First-principles data

1. a bilayer of SnSSe (Se-Sn-S from the bottom) on PtSe2 in AbC BaC stacking, sites lettered from the bottom, anions in capitals, strained to a common lattice: HSE06-D3(BJ) on r²SCAN+rVV10 geometries (remark: not checked against measurements; sensitive to the layer spacing, which this method didn't relax) energy relative to AbC AcB stacking -1.19 meV per unit cell
2. gallium zinc oxide (amorphous, 2 Ga per 1 Zn), O atom (neighbours Ga at 1.89 Å (which has 5 O), Ga at 1.90 Å (4 O), Zn at 2.02 Å (4 O), Zn at 2.09 Å (4 O); 3.89 Å from the defect) at an O vacancy (charge +2; the missing O was bonded to 2 Ga and 2 Zn; nearest metals Ga at 2.1 Å, Ga at 2.3 Å, Zn at 2.4 Å, Zn at 2.7 Å and Ga at 3.6 Å): r²SCAN with a full core hole (remark: such values missed their lab check; a learned potential made the glass) shift of the onset of the O K-edge absorption (relative to the same atom without the defect) 0.67 eV, shift of the centroid of the O K-edge absorption (relative to the same atom without the defect) 0.12 eV
3. hexagonal La2O3 in P-3m1, Si on La's site next to Y on La's site, charge 0, spin 1/2, about Cs symmetry, nucleus: La with 7 O at 2.35 to 2.76 Å, 3.98 Å from the atom with the most spin, mean of 2 alike: HSE (remark: this charge is never the stable one) net spin on the atom (in its Voronoi cell) 0.006 electrons, net d spin on the atom (in its PAW sphere) 0.003 electrons, net f spin on the atom (in its PAW sphere) 0.002 electrons
4. SiO2/Si0.5Ge0.5(001) strained to Si, Si dangling bond (backed by two Si and one Ge, a centre of the Pb family) near the interface, 0.9 Å into the Si0.5Ge0.5 from interface 1, total charge 0, reaction: Si• + NH3 → Si-NH2 + H: HSE06 + transition-state theory with a kT/h prefactor (remark: one path at one site in one model; the bonds that change differ from those named; the released atom ends up bonded, not free; may include a change elsewhere in the stack; the products have a lower arrangement; not checked against measurements) log10 of the zero-point-corrected reverse rate per second (at 125 °C) 6.3, log10 of the zero-point-corrected reverse rate per second (at 400 °C) 9.2
5. glassy GeS2, reaction Ge-S + H2 → Ge-H + H-S of one molecule with one Ge-S bond, post-reaction structure for a 2.22 Å scissile bond chosen as representative, where the attacked germanium had 4 S ligands and the leaving sulfur bound 2 Ge at 106° to the bond: r²SCAN+rVV10 (remark: a learned potential made the glass) Bader charge of the attacked Ge 1.39 e, Bader charge of the leaving S -0.31 e, Bader charge of the molecule's attacking H -0.24 e, Bader charge of the transferred H -0.01 e
6. amorphous Ga-Zn oxide (Ga:Zn = 5:1), Ga atom (bonded to 4 O; 3.81 Å from the defect) at an O vacancy with one H 2.0 Å away (charge -1; as H on metal; the missing O was bonded to 3 Ga; the metals nearest to the vacant site are Ga at 1.2 Å, Ga at 1.5 Å, Ga at 2.9 Å, Ga at 3.3 Å and Ga at 3.5 Å): r²SCAN (remark: such values missed their lab check; a learned potential made the glass; metals trap two of the electrons; includes a lasting rearrangement of the glass) quadrupole coupling C_Q of ⁷¹Ga 12.2 MHz, field-gradient asymmetry η 0.53
7. amorphous InGaZnO4, O atom (bonded to 3 In and 1 Zn; 3.96 Å from the defect) at interstitial H (charge +1; as a hydroxyl; nearest metals Ga at 2.6 Å, In at 2.7 Å, In at 2.7 Å, Ga at 3.0 Å and Zn at 3.4 Å): LAK on r²SCAN geometries (remark: such values missed their lab check; a learned potential made the glass; includes a lasting rearrangement of the glass; the sign means little, as η is near 1) quadrupole coupling C_Q of ¹⁷O 2.30 MHz
8. reaction SiH2I2* → SiH2I* + I* on Si-terminated PtSi(011) (axes b < a < c) precovered with 3.8 CH3 per nm², 1.58 nm² surface supercell: r²SCAN+rVV10//rev-vdW-DF2 (remark: the same calculation in rev-vdW-DF2 missed its lab check on clean surfaces' barriers) activation barrier from the adsorbed reactant 0.11 eV, reverse activation barrier from the separately adsorbed products 1.94 eV, energy of the transition state relative to the gas-phase reactant -0.51 eV